Computed values

Calculations on ZnNiP2O7 (P-1) with r²SCAN+U yield an energy offset ΔE to the next same-spin valence band of 0.01 eV.